ordered Ta0.5Nb0.5O2 (space group C2/m)
functional: DFT (r2SCAN)
incompressibility: 188 GPa

Ni2Pt5B4 (space group C2/m)
functional: DFT (r2SCAN)
incompressibility: 148 GPa

Ag2BiAsS4 (space group Imma)
functional: DFT (r2SCAN)
incompressibility: 74 GPa

Sc4Co (space group I41/amd)
functional: DFT (r2SCAN)
incompressibility: 64 GPa